{"formula": "polar o-phase (Pca21) Hf0.5Zr0.5O2 (011) film with 8 layers of metal ions and vacuum on both sides", "case": "polar axis along c, alternating Hf/Zr layers, 3 F⁻ added to the positive face and 3 F substituted for O on the negative face per 1×2 cell (75 Å²)", "xc": "r2SCAN on r2SCAN+rVV10 geometries", "remark": "not checked against measurements; it may have no barrier to the lower form; only metastable", "difference in vacuum energy level, positively poled face minus negatively poled face [eV]": -0.01}